Simulation summary

| Compound | Symmetry | Method | Result |
|---|---|---|---|
| YCoCuSi2 | I-4m2 | r2SCAN | hyperbolic spectral bandwidth Δ(ħω) 0.00 eV; absorptive part ε2 of the interband dielectric function averaged from 800 to 2500 nm 24 |
| TiTaMo | #63 | r2SCAN | shear modulus G 60.5 GPa; Young's modulus of elasticity 164 GPa; Poisson's ratio σ 0.35; mass density 10.7 g/cm3; bulk modulus of elasticity 183 GPa; universal anisotropy index A^U 0.45 |
| AgBiS2 | #15 | r2SCAN | E(VB) − E(VB−1) 0.00 eV |
| SrCaF4 | #166 | r2SCAN | Sr-site Vzz -0.60 ×10²¹ V/m²; strontium electric field gradient (EFG) asymmetry parameter 0.00; size of the Sr NMR quadrupolar coupling CQ 4.43 MHz; highest-frequency Sr NQR line 0.738 MHz; Ca-site Vzz -0.33 ×10²¹ V/m²; calcium electric field gradient (EFG) asymmetry parameter 0.00 |